cubic NbRh$_{3}$ in Pm$\bar{3}$m, under 7.5 GPa
functional: DFT (PBEsol)
second-order elastic constant C$_{44}$: 222.1 GPa
VRH Poisson's ratio: 0.261
longitudinal wave speed c$_{L}$ in a polycrystal: 6.816 km/s
transverse elastic wave velocity in the polycrystal: 3.875 km/s
Debye characteristic temperature from elastic data: 533.8 K

hexagonal Li$_{6}$SbBi in P$\bar{6}$m2
functional: PET-MAD-S 1.6 (machine-learned potential)
volume per atom: 20 Å³/atom

hexagonal ordered TaSe$_{0.5}$S$_{0.5}$ in P$\bar{6}$m2
functional: PBEsol+SOC
mean density of states in a window of roughly ±0.2 eV centred on E$_{F}$: 0.648 states/eV per atom
Fermi velocity averaged over the Fermi surface: 5.028 10⁵ m/s

4H-gallium nitride, P63mc before relaxation
functional: vdW-DF-cx
remark: doubtful: it includes the strain energy of another functional's geometry
ΔH$_{f}$: -0.5 eV/atom